Simulation summary

Task: estimate the rev-vdW-DF2 result for the reaction Ru(C2H5)Cp(CO)2* → RuCp(CO)2* + C2H5* on Ru(10-11) (remark: further bonds break past the saddle).
Answer: d(Ru–C) at the transition state for the bond being cleaved 2.99 Å, absolute value of the transition-state imaginary frequency, frozen slab 187 1/cm, transition-state net Bader charge of the adsorbate -0.95 e and zero-point energy correction to the forward activation energy -0.12 eV